{"formula": "trigonal CuPd2Mg6(11-20) surface", "sg": "P-3m1", "case": "9.1 Å slab", "xc": "HSE06", "workfunction [eV]": 3.87}
{"formula": "tetragonal PdZrHfMg(110) surface", "sg": "P4mm", "case": "6.9 Å slab", "xc": "HSE06", "calculated energy band gap [eV]": 0.00}
{"formula": "Rb2PbGe2Se4", "sg": "C2/m", "xc": "PET-OMat-S (machine-learned potential)", "bulk modulus [GPa]": 20}
{"formula": "rhombohedral Hg3Cd5S4Se4", "sg": "R3m", "case": "As_Se (site 2 of 4), 1 out of 12", "xc": "PBEsol", "remark": "doubtful: it relaxed to a cell whose proportions differ from the given one's by over 8%", "calculated gap between the highest occupied and lowest unoccupied levels [eV]": 0.000}
{"formula": "rhombohedral Bi2AsSe", "sg": "R-3m", "case": "neutral V_Bi, 28-atom supercell", "xc": "r2SCAN", "DOS within ~0.4 eV of E_F [states/eV per atom]": 0.422}
{"formula": "In4TeS3", "sg": "Pm", "case": "Ge substituting for In (site 3 of 4), 6.25% Ge", "xc": "r2SCAN", "unit cell dimension a [angstrom]": 4.862, "b-axis lattice constant [angstrom]": 4.065, "c [angstrom]": 10.95, "average distance from the dopant site to its 4 nearest neighbors [angstrom]": 2.713, "atomic volume change ΔΩ/Ω_0 [%]": -0.964}
{"formula": "tetragonal TaTi2Ge", "sg": "P4/mmm", "xc": "PBEsol", "min. optical phonon freq. at Γ (imag. as negative) [cm-1]": 149.5}
{"formula": "hexagonal MoZrHfN3", "sg": "P-6m2", "case": "neutral V_N (next to 3 Hf and 3 Zr), 48 atoms per supercell, pure elements as reference", "xc": "r²SCAN+SOC", "remark": "doubtful: it includes the strain energy of another functional's geometry", "defect formation enthalpy ΔH_f [eV]": 3.61}
{"formula": "trigonal Sn4NbS6Se4", "sg": "P3m1", "case": "Bi_Se (site 3 of 4), 1 out of 12", "xc": "r²SCAN+D3(BJ)", "remark": "doubtful: the cells may differ in a second way, such as a distortion that only some of them made, so their differences needn't come from the stated change", "energy of substitution [eV]": 1.59}
{"formula": "Sc3HfCo4", "sg": "Pmmm", "case": "neutral Sc-on-Hf antisite, 32-atom cell, from the pure elements", "xc": "PBEsol", "defect formation enthalpy ΔH_f [eV]": 0.16}
{"formula": "monoclinic HfY2MgO6", "sg": "P2_1/c", "case": "P_O (site 3 of 3), 1 out of 24", "xc": "HSE06", "remark": "doubtful: two programs disagree under PBEsol", "energy of substitution [eV]": 7.81}
{"formula": "monoclinic Sn4SiGe5", "sg": "Cm", "case": "neutral Si_Ge (site 3 of 5), 30-atom supercell", "xc": "optB88-vdW", "DOS within ~0.4 eV of E_F [states/eV per atom]": 0.101}